| Formula | Case | Theory | Remark | Result |
|---|---|---|---|---|
| Ruddlesden-Popper Sr4Ti3O10 with 1 La for Sr and 1 Na for Sr in 2 formula units | lowest arrangement found, stress-free, space group P1, the ideal Ruddlesden-Popper cell's axes a ≤ b | r²SCAN+rVV10 | not checked against measurements; the Ruddlesden-Popper cell can't hold tilts that may lower it; includes local shifts around the defects | polar displacement parallel to a averaged over titanium sites 0.014 Å; site-averaged Ti polar displacement δb 0.002 Å; average Ti polar off-centering along c 0.027 Å |
| Si–O scission in SiF3–OAl(OH)3⁻ by OH⁻ in aqueous solution (cluster model for Al-bearing silicate) | plus 3 explicit H2O, etchant conc. 1 M, proceeding associatively | B3LYP-D4/C-PCM | this method missed its lab check; continuum solvation is poor at so high a charge; the metal has fewer neighbors than in many solids, so may react far more easily than its film; the metal may hold too few waters; forms with a further bridge, which can be much lower, were left out | free-energy increase ΔG at 25 °C between the two states identified by ωB97M-V as setting the barrier 80.5 kJ mol⁻¹ |
| β-Si3N4(0001) with 6.0 NH and 6.0 Si-H per nm² | etch step (*N)2(*NH)SiH + HF(g) + HF(g) → (*N)(*NH)SiHF + *NH + HF(g) (HF breaking the Si-N back bond (to *N), with a second HF as the proton's relay), lateral cell size: 1.50 nm² | transition-state theory on rev-vdW-DF2//r²SCAN+rVV10 | r2SCAN+rVV10 missed its lab check on barriers; the products lie above the transition state | decadic logarithm of the barrier-crossing rate constant in s⁻¹ from the adsorbed state at 25 °C -2.6; decadic logarithm of the barrier-crossing rate constant in s⁻¹ from the adsorbed state at 250 °C 3.7; decadic logarithm of the barrier-crossing rate constant in s⁻¹ from the adsorbed state at 600 °C 7.0 |
| clean InN(0001) with a 2×2 In-adatom reconstruction | reaction NH3(g) → NH2* + H* (dissociative adsorption; NH2 goes to the In rest atom and H to the In adatom) at an adatom and the nearest rest atom (bare In and bare In), 1.30 nm² simulation cell | RPBE//r²SCAN+rVV10 | not checked against measurements; its electronic state is in doubt | reactant adsorption energy (negative if bound) -0.71 eV |